Computed values

[r2SCAN+U] manganotapiolite (manganese tantalate): density = 8.00 g/cm³, energy above competing phases = 10 meV/atom [expt.: MnTa2O6 (tantalite, Pbcn): density 8.1 g/cm³]
[r2SCAN+U] Fe23O25 (P-1, #2): shear modulus = 68 GPa, Young's modulus = 179 GPa [expt.: Fe0.92O (alloy, wüstite, Fm-3m): shear modulus 46.1 GPa (single crystal, 298 K, Hill average from single-crystal moduli)]
[r2SCAN] Ga2AlB3 (P-3, #147): density = 4.64 g/cm³, energy above competing phases = 101 meV/atom, cohesive energy = 4.58 eV/atom, states at Fermi level = 0.21 per eV per atom
[r2SCAN+rVV10] Mg2NiP2 (P-3m1, #164): magnetic moment = 0.00 μB/atom
[PBEsol+DMFT at 600 K with a fixed double counting, paramagnetic] ZrTiVCrGe2 (P21/m, #11), double counting: fixed, bands: pbesol, kelvin: 600: paramagnet's gap by DMFT = 0.0 eV, mass enhancement by DMFT = 1.46, electronic heat capacity coefficient γ by DMFT, per formula unit = 9.4 mJ/(mol K²), lasting local moment by DMFT = 0.97 μB, instantaneous local moment by DMFT = 2.35 μB
[r2SCAN+U] Mo8O21 (R-3m, #166): formation energy = -1.90 eV/atom
[r2SCAN+rVV10] Y2CoSe2F4 (R3m, #160): magnetic moment = 0.00 μB/atom
[r2SCAN+U] Li4Ni3Pd3Nb2O16 (Cm, #8): volume = 10.6 Å³/atom